Simulation summary

* CdZn4S5 (Cm), neutral Cd-on-Zn antisite defect (Cd_{Zn}) (site 1 of 4), 30-atom cell: GGA-PBEsol mean outward displacement of first-shell atoms from the defect site 0.152 Å, largest displacement of a host atom 0.158 Å
* covellite CuS (P63/mmc), neutral Cu-on-S antisite (5-fold site), 36-atom cell: GGA-PBEsol mean outward displacement of first-shell atoms from the defect site 0.099 Å, largest displacement of a host atom 0.102 Å
* AlBNP (P3m1), neutral B-on-P antisite defect (B_{P}), 36-atom cell: PBE+D3(BJ) mean outward displacement of first-shell atoms from the defect site -0.129 Å, largest displacement of a host atom 0.129 Å
* SrCuP (P63/mmc), neutral Cu-on-P antisite defect (Cu_{P}), 24-atom cell: r²SCAN mean outward displacement of first-shell atoms from the defect site 0.127 Å, largest displacement of a host atom 0.127 Å
* ZrTiSi4 (F222), neutral Si vacancy (V_{Si}) (next to 9 Si, 2 Ti and 3 Zr), 36-atom cell: GGA-PBEsol mean outward displacement of first-shell atoms from the defect site -0.010 Å, largest displacement of a host atom 0.098 Å
* Pd6GeSi2 (P3), neutral Si vacancy (V_{Si}) (site 2 of 2), 27-atom cell: GGA-PBE mean outward displacement of first-shell atoms from the defect site -0.044 Å, largest displacement of a host atom 0.201 Å
* L12 AlFe3, neutral Fe-on-Al antisite defect (Fe_{Al}), 32-atom cell: GGA-PBEsol mean outward displacement of first-shell atoms from the defect site -0.003 Å, largest displacement of a host atom 0.003 Å
* BaSrTi2O6 (Imm2), neutral Ti vacancy, 30-atom cell: GGA-PBE mean outward displacement of first-shell atoms from the defect site 0.174 Å, largest displacement of a host atom 0.272 Å
* Ru6Ga5Al (Pmmm), neutral Ru vacancy (next to 8 Ga), 24-atom cell: GGA-PBE mean outward displacement of first-shell atoms from the defect site -0.037 Å, largest displacement of a host atom 0.050 Å
* VWMo2Si8 (I-4m2), neutral Si vacancy (Vac_{Si}) (next to 2 Mo, 5 Si, 2 V and 1 W), 24-atom cell: GGA-PBE mean outward displacement of first-shell atoms from the defect site -0.015 Å, largest displacement of a host atom 0.101 Å
* Mo4GaSe4S4 (Cm), neutral S vacancy (V_{S}) (site 3 of 3), 26-atom cell: GGA-PBEsol mean outward displacement of first-shell atoms from the defect site -0.143 Å, largest displacement of a host atom 0.183 Å
* Be4TeO7 (F-43m), neutral Te vacancy (V_{Te}), 48-atom cell: GGA-PBEsol mean outward displacement of first-shell atoms from the defect site 0.153 Å, largest displacement of a host atom 0.293 Å
* WMoS2Se2 (Cm), neutral W-on-Mo antisite (next to 5 S and 1 Se), 24-atom cell: PBE+D3(BJ) mean outward displacement of first-shell atoms from the defect site 0.001 Å, largest displacement of a host atom 0.006 Å
* MgZn5O6 (P3m1), neutral O vacancy (V_{O}) (site 4 of 6), 36-atom cell: GGA-PBEsol mean outward displacement of first-shell atoms from the defect site -0.227 Å, largest displacement of a host atom 0.311 Å
* GaAl2Sb2As (P3m1), neutral As-on-Al antisite defect (As_{Al}) (next to 1 As and 3 Sb), 24-atom cell: GGA-PBE mean outward displacement of first-shell atoms from the defect site 0.123 Å, largest displacement of a host atom 0.166 Å
* Ti3Ta3C4Si2 (P3m1), neutral C vacancy (site 3 of 4), 48-atom cell: GGA-PBE mean outward displacement of first-shell atoms from the defect site 0.047 Å, largest displacement of a host atom 0.048 Å
* epsilon-CoSi, neutral Si vacancy (V_{Si}), 32-atom cell: r²SCAN (remark: doubtful: the result may have an error that comes from the set-up or the analysis) mean outward displacement of first-shell atoms from the defect site -0.018 Å
* Si2COS (Cc), neutral C vacancy (V_{C}), 30-atom cell: GGA-PBEsol mean outward displacement of first-shell atoms from the defect site -0.144 Å, largest displacement of a host atom 0.613 Å
* HfZr2N3 (P-3m1), neutral Zr-on-Hf antisite defect (Zr_{Hf}), 24-atom cell: GGA-PBEsol mean outward displacement of first-shell atoms from the defect site 0.034 Å, largest displacement of a host atom 0.034 Å
* WMoAl10 (P312), neutral Al vacancy (site 4 of 5), 36-atom cell: GGA-PBEsol mean outward displacement of first-shell atoms from the defect site -0.036 Å, largest displacement of a host atom 0.128 Å
* Sn4S5Se3 (R3m), neutral S-on-Se antisite defect (S_{Se}), 24-atom cell: DFT-LDA mean outward displacement of first-shell atoms from the defect site -0.010 Å, largest displacement of a host atom 0.029 Å
* Sr2TiMnO6 (I4/m), neutral Mn-on-Ti antisite defect (Mn_{Ti}), 40-atom cell: DFT-LDA mean outward displacement of first-shell atoms from the defect site -0.038 Å, largest displacement of a host atom 0.169 Å
* sinoite (Si2N2O), neutral O vacancy (V_{O}), 40-atom cell: GGA-PBE mean outward displacement of first-shell atoms from the defect site -0.239 Å, largest displacement of a host atom 0.250 Å
* hexagonal FeGe (P6/mmm), neutral Ge vacancy (site 2 of 2), 36-atom cell: GGA-PBE mean outward displacement of first-shell atoms from the defect site 0.011 Å, largest displacement of a host atom 0.149 Å